[HSE06 hybrid DFT] Sc2Hf3Fe (P63/mmc): electronic DOS in a window of about ±0.4 eV centered on the Fermi energy = 1.031 states/eV per atom
[HSE06 hybrid DFT] CrMnPt4Al2 (P4/mmm), at the lattice parameters of CrMnRh4Al2: net spin moment = 1.14 μB per atom